Computed values

With HSE06 on r2SCAN geometries, we obtain for an O atom (bonded to 2 In and 1 Zn at 1.96 to 2.12 Å) in a-InGaZnO4 at a low density of 5.24 g/cm³ (pristine structure from quench run 1) (remark: such values missed their lab check; a learned potential made the glass) a quadrupole coupling C_Q of ¹⁷O of 5.14 MHz.